{"formula": "cubic boron arsenide", "sg": "F-43m", "case": "Zn_i center, μi = μi(pure element) for every species", "xc": "DFT-HSE06", "remark": "a lower state may be missing; not checked against measurements", "formation energy with the Fermi level at midgap [eV]": 5.65, "favoured charge state with the Fermi energy at the middle of the band gap [e]": 2, "charge-state +2 formation energy (EF at the VB maximum) [eV]": 3.82, "charge-state +1 formation energy (EF at the VB maximum) [eV]": 4.99, "charge-state 0 formation energy (EF at the VB maximum) [eV]": 6.58}
{"formula": "3R-molybdenum disulfide", "sg": "R3m", "case": "Cu_i center, μi = μi(pure element) for every species", "xc": "rev-vdW-DF2 with HSE06 band edges", "remark": "a lower state may be missing; not checked against measurements", "formation energy with the Fermi level at midgap [eV]": 1.06, "favoured charge state with the Fermi energy at the middle of the band gap [e]": 1}
{"formula": "rhombohedral indium monoselenide", "case": "O_i center, μi = μi(pure element) for every species", "xc": "DFT-HSE06", "remark": "a lower state may be missing; not checked against measurements", "formation energy with the Fermi level at midgap [eV]": -1.48, "favoured charge state with the Fermi energy at the middle of the band gap [e]": 0.00, "charge-state 0 formation energy (EF at the VB maximum) [eV]": -1.48}
{"formula": "zinc blende gallium arsenide", "case": "S_As center, μi = μi(pure element) for every species", "xc": "r²SCAN with HSE06 band edges", "remark": "not checked against measurements", "formation energy with the Fermi level at midgap [eV]": -0.14, "favoured charge state with the Fermi energy at the middle of the band gap [e]": 1}
{"formula": "CuAu-I Ga0.5Al0.5As", "case": "Ag_i center, ordered compound, μi set to the pure elements", "xc": "r²SCAN with HSE06 band edges", "remark": "a lower state may be missing; not checked against measurements", "formation energy with the Fermi level at midgap [eV]": 2.08, "favoured charge state with the Fermi energy at the middle of the band gap [e]": 1}
{"formula": "α-silicon nitride", "case": "Al_i center, μi = μi(pure element) for every species", "xc": "r²SCAN with HSE06 band edges", "remark": "a lower state may be missing; the guest may have taken a host atom's site; not checked against measurements", "formation energy with the Fermi level at midgap [eV]": 3.90, "favoured charge state with the Fermi energy at the middle of the band gap [e]": 1}
{"formula": "ordered Ga0.125Al0.875N", "sg": "Cm", "case": "Si_N center, ordered alloy, substitution at a 2a site surrounded by 3 aluminum and 1 gallium atoms on average 1.91 Å away, atoms exchanged with the pure elemental phases", "xc": "r²SCAN with HSE06 band edges + a polaron self-interaction correction", "remark": "not checked against measurements", "formation energy with the Fermi level at midgap [eV]": 8.79, "favoured charge state with the Fermi energy at the middle of the band gap [e]": 0.00}
{"formula": "Si2CN4 (silicon carbodiimide nitride)", "sg": "Aea2", "case": "As_C center, μi = μi(pure element) for every species", "xc": "rev-vdW-DF2 with HSE06 band edges", "remark": "not converged with the cell's size; not checked against measurements", "formation energy with the Fermi level at midgap [eV]": 1.98, "favoured charge state with the Fermi energy at the middle of the band gap [e]": -1}
{"formula": "alpha-tin monoxide", "case": "K_Sn center, μi = μi(pure element) for every species", "xc": "rev-vdW-DF2 with HSE06 band edges", "remark": "an unsure finite-size correction; not converged with the cell's size; not checked against measurements", "formation energy with the Fermi level at midgap [eV]": -0.73, "favoured charge state with the Fermi energy at the middle of the band gap [e]": -1}
{"formula": "rutile tin dioxide", "case": "Sr_Sn center, μi = μi(pure element) for every species", "xc": "r²SCAN with HSE06 band edges + a polaron self-interaction correction", "remark": "not checked against measurements", "formation energy with the Fermi level at midgap [eV]": 3.27, "favoured charge state with the Fermi energy at the middle of the band gap [e]": -1}
{"formula": "cubic gallium antimonide", "case": "W_i center, μi = μi(pure element) for every species", "xc": "DFT-HSE06", "remark": "an unsure finite-size correction; a lower state may be missing; a hybrid suits this metal reservoir poorly; not checked against measurements", "formation energy with the Fermi level at midgap [eV]": 4.86, "favoured charge state with the Fermi energy at the middle of the band gap [e]": 1, "charge-state +2 formation energy (EF at the VB maximum) [eV]": 4.32, "charge-state +1 formation energy (EF at the VB maximum) [eV]": 4.42, "charge-state 0 formation energy (EF at the VB maximum) [eV]": 4.96}
{"formula": "zinc-blende GeSi", "sg": "F-43m", "case": "interstitial As, with the pure elements as reservoirs", "xc": "DFT-HSE06", "remark": "a lower state may be missing; not checked against measurements", "formation energy with the Fermi level at midgap [eV]": 3.97, "favoured charge state with the Fermi energy at the middle of the band gap [e]": 0.00, "charge-state +1 formation energy (EF at the VB maximum) [eV]": 3.46, "charge-state 0 formation energy (EF at the VB maximum) [eV]": 3.97, "charge-state -1 formation energy (EF at the VB maximum) [eV]": 4.75}
{"formula": "magnesium aluminate spinel", "case": "N_O center, μi = μi(pure element) for every species", "xc": "rev-vdW-DF2 with HSE06 band edges", "remark": "not checked against measurements", "formation energy with the Fermi level at midgap [eV]": 5.35, "favoured charge state with the Fermi energy at the middle of the band gap [e]": -1}
{"formula": "wurtzite CdSe", "sg": "P63mc", "case": "N on Se's site, with the pure elements as reservoirs", "xc": "DFT-HSE06", "remark": "a lower state may be missing; not checked against measurements", "formation energy with the Fermi level at midgap [eV]": 3.90, "favoured charge state with the Fermi energy at the middle of the band gap [e]": -1, "charge-state +2 formation energy (EF at the VB maximum) [eV]": 4.25, "charge-state 0 formation energy (EF at the VB maximum) [eV]": 4.29, "charge-state -1 formation energy (EF at the VB maximum) [eV]": 4.69}
{"formula": "cubic calcium fluoride", "case": "Ru_i center, μi = μi(pure element) for every species", "xc": "r²SCAN with HSE06 band edges", "remark": "a lower state may be missing; not checked against measurements", "formation energy with the Fermi level at midgap [eV]": 5.24, "favoured charge state with the Fermi energy at the middle of the band gap [e]": 1}
{"formula": "4H-SiC", "sg": "P63mc", "case": "interstitial P, with the pure elements as reservoirs", "xc": "rev-vdW-DF2 with HSE06 band edges", "remark": "a lower state may be missing; not checked against measurements", "formation energy with the Fermi level at midgap [eV]": 8.50, "favoured charge state with the Fermi energy at the middle of the band gap [e]": 1}
{"formula": "ZnTe", "sg": "F-43m", "case": "B on Te's site, with the pure elements as reservoirs", "xc": "rev-vdW-DF2 with HSE06 band edges", "remark": "not checked against measurements", "formation energy with the Fermi level at midgap [eV]": 3.91, "favoured charge state with the Fermi energy at the middle of the band gap [e]": -2}
{"formula": "B-niobium pentoxide", "sg": "C2/c", "case": "P_O center, 4e site, 2 × Nb at avg. 1.93 Å, all Δμ = 0 vs. the pure elements", "xc": "r²SCAN with HSE06 band edges", "remark": "a lower state may be missing; an unsure finite-size correction; not checked against measurements", "formation energy with the Fermi level at midgap [eV]": -2.13, "favoured charge state with the Fermi energy at the middle of the band gap [e]": 7}
{"formula": "ferroelectric LiNbO3", "sg": "R3c", "case": "interstitial Mo, with the pure elements as reservoirs", "xc": "r²SCAN with HSE06 band edges", "remark": "a lower state may be missing; an unsure finite-size correction; the guest may have taken a host atom's site; not checked against measurements", "formation energy with the Fermi level at midgap [eV]": -2.92, "favoured charge state with the Fermi energy at the middle of the band gap [e]": 6}
{"formula": "2H-tungsten diselenide", "case": "Cl_Se center, μi = μi(pure element) for every species", "xc": "DFT-HSE06", "remark": "not checked against measurements", "formation energy with the Fermi level at midgap [eV]": 1.08, "favoured charge state with the Fermi energy at the middle of the band gap [e]": 1, "charge-state +1 formation energy (EF at the VB maximum) [eV]": 0.33}
{"formula": "rutile titanium dioxide", "sg": "P42/mnm", "case": "Li_i center, μi = μi(pure element) for every species", "xc": "rev-vdW-DF2 with HSE06 band edges", "remark": "a lower state may be missing; not checked against measurements", "formation energy with the Fermi level at midgap [eV]": -2.48, "favoured charge state with the Fermi energy at the middle of the band gap [e]": 1}
{"formula": "zinc blende indium phosphide", "sg": "F-43m", "case": "Li_In center, μi = μi(pure element) for every species", "xc": "rev-vdW-DF2 with HSE06 band edges", "remark": "not checked against measurements", "formation energy with the Fermi level at midgap [eV]": 0.70, "favoured charge state with the Fermi energy at the middle of the band gap [e]": -2}
{"formula": "tetragonal zirconia", "case": "Na_i center, μi = μi(pure element) for every species", "xc": "rev-vdW-DF2 with HSE06 band edges", "remark": "a lower state may be missing; not checked against measurements", "formation energy with the Fermi level at midgap [eV]": 1.33, "favoured charge state with the Fermi energy at the middle of the band gap [e]": 1}
{"formula": "alpha-alumina", "case": "Ge_Al center, μi = μi(pure element) for every species", "xc": "r²SCAN with HSE06 band edges", "remark": "not checked against measurements", "formation energy with the Fermi level at midgap [eV]": 5.05, "favoured charge state with the Fermi energy at the middle of the band gap [e]": 1}